## IrRb₂Br₂F₄ in I4/mmm
r²SCAN results
net magnetization: 0.11 μ_B/atom

## InLaS₂ in R3m
r²SCAN+rVV10 results
electron mass m* in the basal (ab) plane: 1.2 mₑ
m_e* along c: 3.4 mₑ

## Au₄Pd₇Zr in P1̄
r²SCAN results
avg. Bader charge (Zr): 1.87 e
avg. Bader charge (Pd): -0.16 e
avg. Bader charge (Au): -0.19 e

## UAlLaO₆ in P3̄1c
r²SCAN results
absolute value of eQV_zz/h at the oxygen nucleus: 0.923 MHz
frequency of the uppermost O NQR line: 0.257 MHz

## Al₂YLa in Imm2
r²SCAN results
real dielectric function ε_1(633 nm): -2.3
imaginary part of the dielectric function at 633 nm: 25

## TiZrPb₂O₆ in Cm
r²SCAN results
band-gap shift per unit pressure: -18.7 meV/GPa
calculated dE_g/d ln V: 2.11 eV
calculated hydrostatic deformation potential of the lowest direct gap (dE/d ln V): 2.11 eV
bulk modulus of elasticity: 113 GPa
expt.: PbZr0.5Ti0.5O3 (alloy): bulk modulus = 76 GPa (ceramic, sample possibly porous)

## GaScTl₂I₆ in R3
r²SCAN+rVV10 results
V/N: 39.9 Å3/atom

## In₂RhBa₆ in P2₁/c
r²SCAN results
density of states at the Fermi level: 0.46 per eV per atom

## EuPt2H6 in P4/mmm
r²SCAN results
real dielectric function ε_1(633 nm): -14
imaginary part of the dielectric function at 633 nm: 4.7

## V₄NiCuO₁₂ in C2
r²SCAN+U results
V_zz(Cu): -21.7 ×10²¹ V/m²
Cu-site field-gradient asymmetry parameter: 0.07
absolute value of eQV_zz/h at the copper nucleus: 116 MHz
frequency of the uppermost Cu NQR line: 57.8 MHz
V_zz(Ni): 6.00 ×10²¹ V/m²
Ni-site field-gradient asymmetry parameter: 0.04

## SrYAgSe2S in Cmcm
r²SCAN results
splitting of the top two valence bands: 0.00 eV

## Ga₃NiHf₂ in Cm
r²SCAN results
stiffness coefficient c46: -5.4 GPa

## CuRuO3F in P-1
r²SCAN results
shortest Ru–O distance: 1.78 Å
shortest Cu–O distance: 1.85 Å
shortest Cu–F distance: 1.98 Å

## Ag₂NiBa₈ in C2/m
r²SCAN+rVV10 results
density of states at the Fermi level: 0.69 per eV per atom

## Hf₂Ge in I4/mcm
r²SCAN results
ε″ (interband, 0.5 eV): 37
ε″ (interband, 0.75 eV): 24
ε″ (interband, 1 eV): 20
ε″ (interband, 1.25 eV): 19
ε″ (interband, 1.5 eV): 19
ε″ (interband, 2 eV): 15

## LaNi2Sn in Pmma
r²SCAN results
stiffness coefficient c44: 15.0 GPa
stiffness coefficient c55: 6.3 GPa
stiffness coefficient c66: 60.7 GPa

## Ag₂Cu₃Pd₆ in R3̄m
r²SCAN results
bulk modulus: 161 GPa

## PaNiRa₂O₆ in Fm3̄m
r²SCAN+U results
absolute value of the spin moment μ_S at the Ni site (SOC included): 1.47 μ_B
total spin magnetic moment with spin-orbit coupling: 1.07 μB per formula unit

## Na6MnS4 in P63mc
r²SCAN results
B/G: 2.27
speed of sound (longitudinal): 4.87 km/s
transverse wave speed c_T: 2.57 km/s
Debye sound velocity v_D: 2.87 km/s
Debye temperature: 306 K
amorphous limit of the lattice thermal conductivity: 0.71 W/mK

## ordered Mg₀.₈Zn₀.₂Pd in P4/mmm
r²SCAN results
electron occupation of the 4d subshell per palladium atom: 9.6
Pd 4d-band center vs. E_F (occupied states): -3.32 eV
electron occupation of the 3d subshell per zinc atom: 10
Zn 3d-band center vs. E_F (occupied states): -7.45 eV

## PdAuSe4 in C2/m
r²SCAN results
calculated energy band gap: 0.00 eV

## CuMg₃Y in I4mm
r²SCAN results
λ_dip (reflectance): 550 nm
dip reflectance: 57 %

## Au₂BaTe₂S₆ in P1̄
HSE results
calculated smallest valence-to-conduction band separation at the same k-point: 2.73 eV
calculated band gap in the presence of spin-orbit coupling: 2.46 eV
calculated minimum vertical band gap in the presence of SOC: 2.60 eV

## Sr2MgNiIn6 in P-3m1
r²SCAN results
width of the hyperbolic frequency range: 0.00 eV
average imaginary part of the interband relative permittivity (800–2500 nm): 40